DFT results

With r2SCAN+rVV10, we obtain for orthorhombic LaCuSb<sub>2</sub> [No. 63] an E<sub>form</sub> of -0.74 eV/atom.